Computed values

Task: estimate the RPBE result for a (0001) slab of BaRh (P-3m1) (slab: large).
Answer: adsorption energy of H by RPBE -0.63 eV

Q: What does RPBE give for the (010) surface of MnNi3Ge2 (P21/m) (slab: large)?
A: The adsorption energy of H by RPBE is -0.40 eV, the adsorption energy of Cl by RPBE is -1.31 eV and the adsorption energy of H less that of Cl by RPBE is 0.91 eV.

Task: estimate the RPBE result for a (100) slab of ScHf4TaGe4 (P4/m).
Answer: adsorption energy of H by RPBE -0.92 eV, adsorption energy of OH by RPBE -2.477 eV and adsorption energy of H less that of OH by RPBE 1.56 eV

Q: What does RPBE give for a (111) slab of AuCu3-type YPd3?
A: The adsorption energy of H by RPBE is -0.64 eV.

Q: What does RPBE give for a (10-14) slab of Ti2CN (R-3m) (slab: large)?
A: The adsorption energy of H by RPBE is 0.145 eV.

Task: estimate the RPBE result for a (001) slab of SbSe2 (C2/m).
Answer: adsorption energy of H by RPBE 0.77 eV

Q: What does RPBE give for a (010) slab of SrScNi (Cmcm)?
A: The adsorption energy of H by RPBE is -0.60 eV, the adsorption energy of CH3 by RPBE is 0.40 eV and the adsorption energy of H less that of CH3 by RPBE is -1.00 eV.

Task: estimate the RPBE result for a (121) slab of Tm3Pd4Ge4 (Immm).
Answer: adsorption energy of H by RPBE -0.23 eV

Task: estimate the RPBE result for a (100) slab of Co2MnSb (P4/mmm) (slab: large).
Answer: adsorption energy of H by RPBE -0.21 eV, adsorption energy of S by RPBE -1.29 eV and adsorption energy of H less that of S by RPBE 1.08 eV

Q: What does RPBE give for a (102) slab of MnCoAl2 (P4/mmm)?
A: The adsorption energy of H by RPBE is -0.51 eV, the adsorption energy of S by RPBE is -1.84 eV and the adsorption energy of H less that of S by RPBE is 1.33 eV.

Q: What does RPBE give for Tb4Zn5Ge6 (Cmc2_1) (remark: −0.24 eV on another face)?
A: The adsorption energy of H by RPBE is -0.52 eV.

Q: What does RPBE give for a (100) slab of calcium ferrite-type NaTi2O4 (slab: large)?
A: The adsorption energy of H by RPBE is 0.15 eV.